Simulation summary

non-crystalline InGaZnO4, Zn atom (neighbours O at 1.96, 1.98, 2.06, 2.16 and 2.27 Å; nearest metal Ga at 2.95 Å; 2.64 Å from the defect) at interstitial H (charge +1; as a hydroxyl; nearest metals Ga at 2.3 Å, Zn at 2.6 Å, In at 2.8 Å, In at 2.9 Å and In at 3.0 Å) by r2SCAN (remark: such values missed their lab check; a learned potential made the glass; includes a lasting rearrangement of the glass) -> ⁶⁷Zn NMR quadrupolar coupling parameter C_Q -19.7 MHz, EFG asymmetry parameter η 0.74